{"compound": "Si2H6* → SiH3SiH2* + H* on Ru(0001) precovered with 11.8 O/nm²", "system": "1.02 nm² cell", "method": "r2SCAN+rVV10//rev-vdW-DF2", "remark": "the same calculation in rev-vdW-DF2 missed its lab check on clean surfaces' barriers; it may split as it lands", "activation barrier from the adsorbed reactant [eV]": 0.02}
{"compound": "MoCl4* → MoCl3* + Cl* on Mo(110) precovered with 5.3 H/nm²", "system": "1.12 nm² cell", "method": "r2SCAN+rVV10//rev-vdW-DF2", "remark": "the same calculation in rev-vdW-DF2 missed its lab check on clean surfaces' barriers; it may split as it lands; the barrier may be too low, as DFT didn't follow the whole path", "activation barrier from the adsorbed reactant [eV]": 0.30}